Calculated properties

Within a mean-field microkinetic model on optB88-vdW//rev-vdW-DF2 (worse than guessing on published processes), the Ti(C6H6)2/purge/SiH2Cl2/purge sequence for thermal TiSi2 ALD on C54-TiSi2(111) with Si termination (doses: 10 Pa for 2 s then 100 Pa for 10 s, with 5 s purges) (remark: this model missed its lab check; the model has no sink for the precursor's carbon, so any that stays limits growth; saturation is unsure, as dense layers rebuild the surface; no growth of TiSi2, with solid SiC favoured; that may be false, as this functional puts deposition too far uphill; the lack of growth may be false, as a ligand can't leave in the model) is found to have a net number of Si atoms deposited per unit area per cycle at 100 °C of 0.00 atoms/nm² and a net number of Ti atoms deposited per unit area per cycle at 100 °C of 0.00 atoms/nm².